{"formula": "tetragonal Ti3Fe4Al", "sg": "P4/mmm, no. 123", "xc": "r²SCAN", "reflectance (450 nm) [%]": 59, "reflectance (550 nm) [%]": 57, "reflectance (633 nm) [%]": 55, "reflectance (650 nm) [%]": 56}